Calculated properties

At the DFT-PBEsol level, the (010) facet of Rh2O3(II)-type aluminum oxide (4.8 Å film) shows an ionization potential of 6.27 eV.